Relaxed structures from a DFT study of Be on Ga's site next to In on Ga's site in GaN (P63mc)

They can include metastable forms, forms that only their symmetry keeps from distorting, and reference structures, such as a clean host or a free molecule. Many lattices were held, and may come from another functional. Learned potentials proposed many of the starting structures, and made any amorphous part.

A supercell with the defect (1 Be, 76 Ga, 1 In and 78 N atoms, net moment 1 μB), relaxed in HSE06:
156
Lattice="11.1438 -2.7574 5.1846 -1.592 -8.2721 10.3692 6.3679 -5.5148 -10.3692" pbc="T T T"
N 7.959 -6.431 -8.419
Ga 6.369 -7.352 -7.776
N 6.373 -7.354 -5.819
N 9.562 -7.35 -5.83
N 12.76 -7.351 -5.822
N 4.769 -4.597 -5.812
Ga 6.367 -9.193 -5.175
Ga 4.776 -6.439 -5.185
Ga 7.97 -6.439 -5.185
Ga 11.16 -6.436 -5.19
N 6.362 -9.195 -3.207
N 9.563 -9.187 -3.246
N 12.739 -9.192 -3.234
N 15.921 -9.195 -3.235
N 4.766 -6.428 -3.237
N 7.968 -6.431 -3.238
N 11.144 -6.434 -3.234
N 3.178 -3.67 -3.226
N 6.366 -3.681 -3.222
Ga 4.746 -10.136 -2.616
Ga 7.984 -10.124 -2.621
Ga 11.149 -10.108 -2.593
Ga 14.328 -10.114 -2.598
Ga 9.553 -7.355 -2.594
Ga 12.732 -7.353 -2.599
Ga 15.869 -7.382 -2.582
Ga 6.366 -7.33 -2.611
Ga 4.768 -4.591 -2.588
Ga 7.961 -4.595 -2.587
N 4.64 -10.323 -0.675
N 8.083 -10.182 -0.69
N 6.36 -7.239 -0.677
N 6.245 -12.799 -0.624
N 11.173 -10.112 -0.64
N 14.336 -10.111 -0.645
N 3.196 -7.387 -0.634
N 9.551 -7.356 -0.638
N 12.738 -7.352 -0.641
N 4.755 -4.568 -0.636
N 7.967 -4.579 -0.636
N 11.144 -4.597 -0.636
N 3.156 -1.811 -0.63
Be 4.733 -11.989 -0.461
Ga 7.92 -11.979 -0.017
Ga 11.13 -11.952 -0.006
Ga 14.32 -11.949 -0.009
In 6.323 -9.252 -0.018
Ga 9.584 -9.201 -0.001
Ga 12.75 -9.192 0.001
Ga 4.76 -6.406 -0.002
Ga 7.966 -6.413 0
Ga 11.143 -6.436 -0.001
Ga 14.32 -6.428 0.007
Ga 3.165 -3.654 0.001
Ga 6.365 -3.675 -0.001
Ga 1.553 -0.864 -0.012
N 7.96 -11.948 1.948
N 11.139 -11.948 1.948
N 14.316 -11.948 1.941
N 3.181 -9.192 1.949
N 9.554 -14.709 1.955
N 9.551 -9.194 1.957
N 12.739 -9.193 1.956
N 1.593 -6.434 1.951
N 4.776 -6.432 1.955
N 7.961 -6.431 1.957
N 11.143 -6.437 1.954
N 3.18 -3.676 1.955
N 6.368 -3.678 1.954
N 9.552 -3.678 1.952
N 6.368 -9.185 2.098
N 4.773 -11.943 2.212
Ga 6.415 -12.891 2.607
Ga 9.555 -12.87 2.587
Ga 12.727 -12.87 2.586
Ga 7.974 -10.119 2.627
Ga 11.146 -10.112 2.592
Ga 14.329 -10.117 2.595
Ga 3.183 -7.35 2.586
Ga 9.551 -7.354 2.594
Ga 12.734 -7.355 2.595
Ga 6.372 -7.328 2.624
Ga 1.59 -4.596 2.593
Ga 4.775 -4.592 2.59
Ga 7.963 -4.591 2.596
Ga 11.142 -4.598 2.592
Ga 3.186 -1.84 2.585
Ga 6.371 -1.84 2.594
Ga 4.757 -10.057 2.656
N 9.544 -12.87 4.542
N 12.703 -12.876 4.537
N 1.59 -10.109 4.546
N 11.146 -10.113 4.547
N 3.187 -7.354 4.543
N 9.553 -7.353 4.549
N 12.736 -7.362 4.548
N 1.592 -4.595 4.55
N 4.782 -4.593 4.543
N 7.977 -4.581 4.549
N 11.144 -4.602 4.544
N 14.419 -15.593 4.555
N 6.372 -12.867 4.56
N 4.766 -10.104 4.596
N 7.97 -10.115 4.574
N 6.373 -7.335 4.573
Ga 12.791 -14.713 5.166
Ga 4.773 -11.953 5.197
Ga 7.966 -11.951 5.2
Ga 11.134 -11.954 5.182
Ga 14.313 -12.014 5.169
Ga 3.17 -9.184 5.205
Ga 6.376 -9.181 5.193
Ga 9.561 -9.188 5.193
Ga 12.745 -9.206 5.181
Ga 1.591 -6.439 5.176
Ga 4.773 -6.428 5.193
Ga 7.971 -6.419 5.192
Ga 11.146 -6.434 5.184
Ga 3.192 -3.673 5.174
Ga 6.378 -3.674 5.181
Ga 9.578 -3.641 5.172
N 12.733 -14.707 7.129
N 7.962 -11.95 7.147
N 11.142 -11.952 7.137
N 6.366 -9.191 7.145
N 9.555 -9.189 7.144
N 1.587 -6.449 7.126
N 4.769 -6.434 7.146
N 7.961 -6.436 7.144
N 11.145 -6.432 7.139
N 3.177 -9.193 7.151
Ga 9.553 -12.87 7.78
Ga 12.733 -12.87 7.775
Ga 1.582 -10.105 7.788
Ga 4.774 -10.111 7.779
Ga 7.96 -10.109 7.775
Ga 11.146 -10.114 7.771
Ga 3.177 -7.355 7.784
Ga 6.364 -7.353 7.777
Ga 9.555 -7.35 7.779
Ga -0.011 -7.349 7.778
N 4.773 -10.111 9.732
N 7.958 -10.108 9.724
N 11.146 -10.114 9.72
N 3.169 -7.37 9.735
N 6.36 -7.355 9.729
N 9.553 -7.35 9.732
Ga 9.552 -9.195 10.349
Ga 7.964 -11.941 10.369
Ga 11.141 -11.947 10.37
Ga 3.179 -9.199 10.369
Ga 6.366 -9.193 10.367
N 11.139 -11.946 12.324
N 6.369 -9.195 12.321
N 9.546 -9.207 12.288
Ga 7.96 -10.115 12.96
